Computed values

1. titanium zinc nitride Ti4ZnN3 [P63/mmc]: HSE D(E) averaged from about 0.4 eV below to about 0.4 eV above EF 0.347 states/eV per atom, Hill-averaged shear modulus GH 136.5 GPa, Young's modulus (Voigt–Reuss–Hill average) 335.2 GPa, C11 427.5 GPa, C12 102.2 GPa, C13 115.2 GPa
2. hafnium carbide Hf7C3 [R-3m]: HSE D(E) averaged from about 0.4 eV below to about 0.4 eV above EF 0.403 states/eV per atom
3. MgZrRhIn intermetallic [F-43m], Sc at the Zr position (Sc_Zr), 1 in 16: PET-MAD-S 1.6 (machine-learned potential) ΔE_sub -0.4 eV
4. vanadium palladium gold sulfide V2PdAuS4 [P-3m1]: HSE D(E) averaged from about 0.4 eV below to about 0.4 eV above EF 0.234 states/eV per atom
5. Pb3S2Se [P21/m]: r2SCAN+rVV10 (remark: doubtful: it includes the strain energy of another functional's geometry) heat of formation -0.7 eV atom⁻¹
6. SrZn2Ge2 [P4/nmm]: MS-B86bl D(E) averaged from about 0.2 eV below to about 0.2 eV above EF 0.253 states/eV per atom
7. Rb2MgSnTe4 [I-42m]: GGA-PBEsol mean atomic volume 35 Å³ per atom
8. strontium copper silicide SrCu3Si2 [P63/mmc], (10-10) surface, 10.4 Å film: HISS D(E) averaged from about 0.2 eV below to about 0.2 eV above EF 0.243 states/eV per atom
9. Nb4B2SnAs [P-6m2]: HSEsol D(E) averaged from about 0.4 eV below to about 0.4 eV above EF 0.275 states/eV per atom
10. strontium orthostannate [P42/ncm], Ti at the Sn position (Ti_Sn), 1 in 4: GGA-PBEsol ΔE_sub -4.5 eV
11. Sn2Ge3S2Se3(010) slab [Cm], 4.0 Å film: HSE computed bandgap energy 1.7 eV
12. MgPd6Zn5 intermetallic [Cmmm], neutral Zn monovacancy (V_Zn) (site 2 of 3), 36-atom cell: BEEF-vdW D(E) averaged from about 0.4 eV below to about 0.4 eV above EF 0.241 states/eV per atom
13. Nb6Mo [C2/m], (100) surface, 10.2 Å film: r2SCAN+SOC D(E) averaged from about 0.2 eV below to about 0.2 eV above EF 1.198 states/eV per atom
14. Zr3Co2Zn intermetallic [P4/mmm], neutral antisite Co on the Zr sublattice (Co_Zr) (next to 8 Co and 6 Zr), 24-atom cell: r2SCAN+rVV10 spin polarisation in the vicinity of the Fermi level 39.12 %, largest local magnetic moment (spin contribution) 2.147 μB
15. K2As3 [Fmmm], rubidium-on-potassium substitution (8-fold site), 1 in every 12 substituted: HSE computed largest eigenvalue gap in the neighborhood of the Fermi level 0.910 eV, computed highest occupied to lowest unoccupied eigenvalue gap 0.910 eV
16. ScRhAu2 intermetallic [I-4m2], (100) surface, 8.1 Å film: r²SCAN D(E) averaged from about 0.2 eV below to about 0.2 eV above EF 0.384 states/eV per atom
17. ZrNbCAs(11-20) slab [P-3m1], 8.4 Å film: r²SCAN ⟨dNN⟩ 2.300 Å, geometric slab thickness excluding atomic radii 7.419 Å, smallest interatomic separation 2.116 Å
18. MgPd14In intermetallic [P4/mmm], neutral Pd monovacancy (V_Pd) (site 2 of 5), 32-atom cell: HSE D(E) averaged from about 0.4 eV below to about 0.4 eV above EF 0.766 states/eV per atom
19. ordered CdS0.6Te0.4 [R3m], I at the S position (I_S) (site 2 of 3), 1 in 12: PBEsol+D3(BJ) computed highest occupied to lowest unoccupied eigenvalue gap 0.000 eV
20. barium strontium manganese oxide BaSrMn2O5 [P4/mmm]: HSE (remark: not the ground state) D(E) averaged from about 0.4 eV below to about 0.4 eV above EF 0.072 states/eV per atom, spin polarisation in the vicinity of the Fermi level 100 %, largest local magnetic moment (spin contribution) 3.469 μB
21. Au4InSn5 intermetallic [C2/m], Li at the Au position (Li_Au) (next to 2 In and 4 Sn), 1 in 20: HSE D(E) averaged from about 0.4 eV below to about 0.4 eV above EF 0.327 states/eV per atom
22. Ga6P3As2Sb [Pm], neutral F in an interstitial position (F_i), 24-atom cell: r2SCAN+D3(BJ) computed largest eigenvalue gap in the neighborhood of the Fermi level 0.863 eV, computed highest occupied to lowest unoccupied eigenvalue gap 0.000 eV
23. W2PtPd3 intermetallic [Pmm2]: GGA-PBEsol lowest optical phonon frequency at Γ (imaginary shown as negative) 79.62 cm⁻¹
24. BaSrZnSeO6 [F-43m]: BEEF-vdW heat of formation -1.8 eV atom⁻¹